First-principles data

At the PBEsol level, ordered Ga0.5Al1.5O3 [R3, #146] shows an energy of formation of -2.81 eV per atom. At the PBE+D3(BJ) level, t-Se (+1.6% biaxial strain in the (0001) plane) (remark: doubtful) shows a mean electronic relative permittivity of 18.76 and a long-wavelength refractive index (mean over directions) of 4.332. Experiment gives unstrained Se (P3121) an electronic permittivity of 6.6 (in the basal plane, crystalline, infrared) and a refractive index of 2.79 (single crystal, at 1060 nm, in the basal plane, 293 K). At the PBEsol level, a two-dimensional (2D) nanosheet of Ta2GeO2 shows a work function of 5.17 eV. At the PBE level, EuGa2S2Se2 [Pm] (+3% biaxial strain in the (001) plane) shows a calculated band gap of 0.00 eV.